Simulation summary

At the ωB97X-D3(BJ) level, the gas-phase reaction HfCp2Cl2 + cyclo[OSiH2OSiH2OSiH2] → Hf(OSiH2OSiH2OSiH2(cyclo[CHCHCHCHCH]))CpCl2 (second reactant: a molecular model of a siloxane ring of three Si; surface modeled: silica) (remark: another of the model's groups binds in the highest saddle, which may lie too low) shows a ΔS‡ (298 K, 1 bar, singlet path, vs. separated reactants) of -208.7 J/(mol K) and a zero-point energy correction to the activation enthalpy from separated reactants (singlet pathway) of 4.6 kJ/mol.